Computed values

Calculations on a H dopant on a C site in 4H-SiC in P6₃mc, #186 (on the 2a site with 4 Si neighbours at a mean 1.89 Å) with HSE yield a r_min(H–Si), charge state q = -1 of 1.61 Å and a H displacement from the ideal lattice site, charge state -1 of 0.87 Å.